Simulation summary

ordered Cd<sub>0.4</sub>Hg<sub>0.6</sub>S<sub>0.4</sub>Te<sub>0.6</sub> (space group Cm) by r2SCAN meta-GGA -> D<sub>calc</sub> 6.772 g/cm³, average nearest-neighbor distance 2.673 Å, unit-cell parameter a 23.21 Å, b 4.461 Å, lattice constant c 6.259 Å, lattice angle β of the conventional cell 105.5 deg
YGa<sub>3</sub>Al<sub>2</sub>N<sub>6</sub> (space group C222) by r2SCAN meta-GGA -> D<sub>calc</sub> 5.003 g/cm³, average nearest-neighbor distance 1.950 Å, unit-cell parameter a 4.561 Å, b 13.79 Å, lattice constant c 4.603 Å, ⟨d⟩ from the Y site to its 4 NNs 2.190 Å
ordered Sc<sub>2</sub>Si<sub>0.5</sub>Ge<sub>0.5</sub>Se (space group P2/m) by r2SCAN meta-GGA -> D<sub>calc</sub> 4.368 g/cm³, average nearest-neighbor distance 2.724 Å, unit-cell parameter a 6.689 Å, b 3.866 Å, lattice constant c 6.821 Å, lattice angle β of the conventional cell 109.1 deg
Fe<sub>2</sub>Co<sub>2</sub>Sn (space group R-3m) by DFT (PBEsol) -> D<sub>calc</sub> 9.269 g/cm³, average nearest-neighbor distance 2.472 Å, unit-cell parameter a 4.094 Å, lattice constant c 12.89 Å, ⟨d⟩ from the Sn site to its 14 NNs 2.706 Å
VSnNbS<sub>6</sub> (space group R3) by rev-vdW-DF2 -> D<sub>calc</sub> 4.075 g/cm³, average nearest-neighbor distance 2.374 Å, unit-cell parameter a 6.183 Å, lattice constant c 16.80 Å, ⟨d⟩ from the Sn site to its 6 NNs 2.636 Å
Zr<sub>2</sub>GeBiTe<sub>2</sub> (space group P-4m2) by r²SCAN+D3(BJ) -> D<sub>calc</sub> 8.366 g/cm³, average nearest-neighbor distance 2.988 Å, unit-cell parameter a 4.078 Å, lattice constant c 8.585 Å, ⟨d⟩ from the Bi site to its 8 NNs 2.953 Å
Sc5AsTe4 (space group Immm) by r2SCAN meta-GGA -> D<sub>calc</sub> 5.489 g/cm³, average nearest-neighbor distance 2.839 Å, unit-cell parameter a 4.073 Å, b 5.786 Å, lattice constant c 20.80 Å, ⟨d⟩ from the Te site to its 6 NNs 2.952 Å
Sc<sub>3</sub>BN<sub>4</sub> (space group P-6m2) by r2SCAN meta-GGA (remark: doubtful) -> D<sub>calc</sub> 3.353 g/cm³, lattice constant c 8.198 Å
Co<sub>4</sub>PtRh<sub>3</sub> (space group R3m) by DFT (PBEsol) -> D<sub>calc</sub> 12.36 g/cm³, average nearest-neighbor distance 2.498 Å, unit-cell parameter a 2.618 Å, lattice constant c 50.21 Å, ⟨d⟩ from the Rh site to its 12 NNs 2.632 Å
PrNiGe (space group P63/mmc) by DFT (PBEsol) -> D<sub>calc</sub> 8.082 g/cm³, average nearest-neighbor distance 2.615 Å, unit-cell parameter a 4.160 Å, lattice constant c 7.462 Å, ⟨d⟩ from the Pr site to its 12 NNs 3.041 Å
ScIn<sub>2</sub>BN<sub>4</sub> (space group R3m) by HSE06 hybrid DFT -> D<sub>calc</sub> 5.486 g/cm³, average nearest-neighbor distance 1.920 Å, unit-cell parameter a 3.333 Å, lattice constant c 32.23 Å, ⟨d⟩ from the In site to its 4 NNs 2.106 Å
ordered NbHfS<sub>3.5</sub>Te<sub>0.5</sub> (space group Pm) by r²SCAN+D3(BJ) -> D<sub>calc</sub> 5.667 g/cm³, average nearest-neighbor distance 2.517 Å, unit-cell parameter a 6.012 Å, b 3.463 Å, lattice constant c 12.59 Å, lattice angle β of the conventional cell 90.71 deg
ordered RbZn<sub>1.5</sub>Cd<sub>2.5</sub>PAs<sub>2</sub> (space group Fmm2) by HSE06 hybrid DFT -> D<sub>calc</sub> 5.324 g/cm³, average nearest-neighbor distance 2.741 Å, unit-cell parameter a 8.675 Å, b 8.791 Å, lattice constant c 21.12 Å, ⟨d⟩ from the Rb site to its 20 NNs 4.063 Å
C<sub>6</sub>H<sub>12</sub>Te<sub>2</sub> (space group P-1) by r²SCAN+D3(BJ) -> D<sub>calc</sub> 2.450 g/cm³, average nearest-neighbor distance 1.207 Å, unit-cell parameter a 4.443 Å, b 8.407 Å, lattice constant c 12.51 Å, mean distance between the Te site and its first-shell neighbors 2.073 Å
BaMgYTaO<sub>6</sub> (space group F-43m) by HSE06 hybrid DFT -> D<sub>calc</sub> 6.935 g/cm³, average nearest-neighbor distance 2.140 Å, unit-cell parameter a 7.965 Å, ⟨d⟩ from the Y site to its 12 NNs 2.816 Å
LiIn2Te3I (space group Cm) by HSE06 hybrid DFT -> D<sub>calc</sub> 4.768 g/cm³, average nearest-neighbor distance 2.771 Å, unit-cell parameter a 14.85 Å, b 4.436 Å, lattice constant c 7.979 Å, lattice angle β of the conventional cell 98.67 deg
Ti3Cu5 (space group Cmmm) by DFT (PBEsol) -> D<sub>calc</sub> 7.169 g/cm³, average nearest-neighbor distance 2.549 Å, unit-cell parameter a 5.893 Å, b 8.529 Å, lattice constant c 4.252 Å, mean distance between the Cu site and its first-shell neighbors 2.724 Å
NiW3 (space group Fm-3m) by DFT (PBEsol) -> D<sub>calc</sub> 17.39 g/cm³, average nearest-neighbor distance 2.665 Å, unit-cell parameter a 6.154 Å, ⟨d⟩ from the Ni site to its 8 NNs 2.665 Å
V<sub>5</sub>Pt<sub>3</sub> (space group P-4m2) by r2SCAN meta-GGA -> D<sub>calc</sub> 12.45 g/cm³, average nearest-neighbor distance 2.459 Å, unit-cell parameter a 4.743 Å, lattice constant c 4.979 Å, mean distance between the V site and its first-shell neighbors 2.457 Å
ZrV<sub>4</sub>Se<sub>10</sub> (space group P-3m1) by r²SCAN+rVV10 -> D<sub>calc</sub> 5.631 g/cm³, average nearest-neighbor distance 2.538 Å, unit-cell parameter a 3.509 Å, lattice constant c 29.99 Å, ⟨d⟩ from the V site to its 6 NNs 2.513 Å
WPt2Se4STe (space group Cm) by r2SCAN meta-GGA -> D<sub>calc</sub> 8.736 g/cm³, average nearest-neighbor distance 2.487 Å, unit-cell parameter a 13.45 Å, b 3.580 Å, lattice constant c 8.589 Å, lattice angle β of the conventional cell 105.2 deg
TiMoNiGa5 (space group Pmm2) by r2SCAN meta-GGA -> D<sub>calc</sub> 7.853 g/cm³, average nearest-neighbor distance 2.595 Å, unit-cell parameter a 3.636 Å, b 3.725 Å, lattice constant c 8.603 Å, ⟨d⟩ from the Ga site to its 12 NNs 2.777 Å
LiBi<sub>2</sub>NbO<sub>6</sub> (space group R3), ordered R3 structure with 50% unlike-atom pairs by DFT (PBEsol) -> D<sub>calc</sub> 7.896 g/cm³, average nearest-neighbor distance 2.024 Å, unit-cell parameter a 5.665 Å, lattice constant c 27.87 Å
SrLi2O2 (space group I41/amd) by HSE06 hybrid DFT -> D<sub>calc</sub> 3.252 g/cm³, average nearest-neighbor distance 1.942 Å, unit-cell parameter a 5.229 Å, lattice constant c 9.974 Å, ⟨d⟩ from the Li site to its 2 NNs 1.803 Å